| compound | symmetry | system | functional | remark | result |
|---|---|---|---|---|---|
| hexagonal GeSb2Te4 | R-3m | - | DFT (PBE) | doubtful | density of states N(E) averaged over approximately E_F ± 0.2 eV 0.298 states/eV per atom |
| ordered Hf0.125Zr0.125Ti0.75N | P2/m | - | DFT (PBE) | - | calculated band gap E_g 0.00 eV |
| layered hexagonal AlN | P63/mmc | (0001) surface, 18.8 Å film | DFT (PBE) | - | average nearest-neighbor distance ⟨d_NN⟩ 1.915 Å; separation of the film's two opposite outermost atomic planes 16.87 Å; shortest nearest-neighbor distance 1.914 Å |
| ordered Hf0.75Zr0.25O2 | P-4m2 | neutral Zr_i defect, 48-atom cell, from the pure elements | DFT (PBE) | doubtful: it includes the strain energy of another functional's geometry | formation enthalpy 4.12 eV |
| AlCl3 | - | two-dimensional (2D) nanosheet | r2SCAN meta-GGA | - | lattice parameter a 5.946 Å; geometric thickness (center to center of the outermost atoms) 2.651 Å |
| C4NbTi7 | R3m | - | DFT (PBEsol) | - | density of states N(E) averaged over approximately E_F ± 0.4 eV 0.564 states/eV per atom |
| ordered Ta0.5Nb0.5 | Pm-3m | - | vdW-DF-cx | - | volume 17.7 Å^3/atom |
| Al4TiW | Amm2 | - | EAM (force field) | - | volume 17.0 Å^3/atom |